Calculated properties

| Formula | Space group | Case | Theory | Remark | Highest spin magnetic moment among all atomic sites [μB] | measured |
|---|---|---|---|---|---|---|
| VNCl | #65 | at 6 GPa | HSEsol | - | 1.109 | - |
| SrCoSeO2 | #123 | - | PBEsol | - | 1.974 | - |
| rhombohedral BiFeO3 | #161 | at 6 GPa | r2SCAN | - | 3.950 | BiFeO3 (R3c) at ambient pressure: ordered moment = 3.8 μB (for Fe, approximate) |
| Li12Mn4SO11 | Amm2 | - | PBEsol | not the ground state | 2.892 | - |
| La2RuAlO6 | #123 | - | LAK | doubtful | 0.757 | - |
| CaMnP2O7 | #2 | - | r2SCAN | - | 4.610 | - |
| Sr2MnP2O9 | #11 | - | r2SCAN | - | 2.820 | - |
| skutterudite EuOs4P12 | - | - | PBE+U | - | 6.610 | - |